First-principles data

1. body-centered tetragonal In(110)/trigonal BaSb2O6(10-12) interface: r²SCAN+rVV10 (remark: this method failed a lab check: work of separation) work of separation 1.33 J/m²
2. P63/mmc PtSb(10-11) on P61 In2Se3(10-10): r²SCAN+rVV10 (remark: this method failed a lab check: work of separation) work of separation 1.03 J/m²
3. P-3m1 Ti2O(0001) on R-3c Fe2O3(0001): r²SCAN+rVV10 (remark: this method failed a lab check: work of separation) work of separation 4.47 J/m²
4. tetragonal Cr5B3(112)/cubic CoSi2(111) interface: r²SCAN+rVV10 work of separation 5.01 J/m², shortest distance across 2.07 Å, contact potential -1.33 eV